First-principles data

[r2SCAN] HfZrS (P3m1): absorption cross section per particle volume (C_abs/V) for a small sphere immersed in water, 400 to 700 nm = 14 μm²/μm³, absorption cross section per particle volume (C_abs/V) for a small sphere immersed in water, 700 to 1350 nm = 5.2 μm²/μm³
[r²SCAN+U] Pb2CoTeO6 (P-1): electron density-of-states effective mass = 0.64 m0, effective density of states in the conduction band at 300 K = 1.3e+19 cm^-3, gap to the next-higher conduction band in the same spin channel = 0.68 eV, hole eff. mass = 3.2 m0, hole DOS effective mass = 6.8 m0, effective DOS Nv (T = 300 K) = 4.4e+20 cm^-3
[r²SCAN+rVV10 shifted to the HSE06 gap] SrAg2MgCl6 (R3): refractive index at 589 nm (E ⊥ c) = 1.82, refractive index n in the crystallographic c direction at λ = 589 nm = 1.81
[r²SCAN+rVV10] Ag2HgGeSe4 (I-42m): absorption cross section per particle volume (C_abs/V) for a small sphere immersed in water, 400 to 700 nm = 9.3 μm²/μm³, absorption cross section per particle volume (C_abs/V) for a small sphere immersed in water, 700 to 1350 nm = 3.1 μm²/μm³
[r²SCAN+rVV10] Ba2SrTe2 (P4/mbm): Ba 5p orbital occupancy per atom = 6.0, Ba 5p-band center vs. EF (occupied states) = -14.90 eV, Te 5s orbital occupancy per atom = 1.9, Te 5s-band center vs. EF (occupied states) = -11.93 eV, Te 5p orbital occupancy per atom = 5.4, Te 5p-band center vs. EF (occupied states) = -3.66 eV
[r2SCAN] La8CoNiRu2 (P2/m): La 5d orbital occupancy per atom = 2.1, La 5d-band center vs. EF (occupied states) = -1.70 eV, La 4f orbital occupancy per atom = 0.2, La 4f-band center vs. EF (occupied states) = -1.69 eV, Co 3d orbital occupancy per atom = 8.0, Co 3d-band center vs. EF (occupied states) = -1.65 eV
[r²SCAN+rVV10 shifted to the HSE06 gap] 3R-tantalum disulfide (R3m): refractive index at 589 nm (E ⊥ c) = 2.79, refractive index n in the crystallographic c direction at λ = 589 nm = 2.45
[r²SCAN+rVV10] Sn3As4 (C2/m): ⟨V_Bader⟩(Sn) = 23.4 Å³, ⟨V_Bader⟩(As) = 27.2 Å³
[r²SCAN+rVV10] K2SrNpSe4 (P2/m): splitting between the top valence band and the next same-spin band = 0.01 eV
[r2SCAN] La4Ni2InGe4 (C2/m): interband contribution to ε2 at 3 eV = 15, interband contribution to ε2 at 5 eV = 8.3
[r2SCAN] MnIr3 (P63/mmc): second-order elastic constant C11 = 492 GPa, second-order elastic constant C12 = 174 GPa, second-order elastic constant C13 = 171 GPa, second-order elastic constant C33 = 511 GPa, second-order elastic constant C44 = 97.1 GPa
[r²SCAN+rVV10] Li2BaPtCl8 (P-1): Ba 5p orbital occupancy per atom = 6.0, occupied Ba 5p band centre relative to the VBM = -11.50 eV, Pt 5d orbital occupancy per atom = 8.0, occupied Pt 5d band centre relative to the VBM = -3.73 eV, Cl 3p orbital occupancy per atom = 5.5, occupied Cl 3p band centre relative to the VBM = -1.97 eV
[r2SCAN] TiCoPdGa (F-43m): Ti 3d partial density of states at the Fermi level per eV per Ti atom = 0.72, Co 3d partial density of states at the Fermi level per eV per Co atom = 0.23, Pd 4d partial density of states at the Fermi level per eV per Pd atom = 0.22, Ga 4s partial density of states at the Fermi level per eV per Ga atom = 0.015, Ga 4p partial density of states at the Fermi level per eV per Ga atom = 0.20
[r2SCAN] Mg2Pd4Au3 (C2/m): Pd 4d partial density of states at the Fermi level per eV per Pd atom = 0.21, Au 5d partial density of states at the Fermi level per eV per Au atom = 0.074
[r2SCAN] CaPd2Au4 (I4/mmm): second-order elastic constant C11 = 163 GPa, second-order elastic constant C12 = 123 GPa, second-order elastic constant C13 = 87.6 GPa, second-order elastic constant C33 = 201 GPa, second-order elastic constant C44 = 27.2 GPa, second-order elastic constant C66 = 57.0 GPa
[r2SCAN] Ba2Ge3Si (Fmmm): interband contribution to ε2 at 0.5 eV = 45, interband contribution to ε2 at 0.75 eV = 49, interband contribution to ε2 at 1 eV = 33, interband contribution to ε2 at 1.25 eV = 25, interband contribution to ε2 at 1.5 eV = 17, interband contribution to ε2 at 2 eV = 13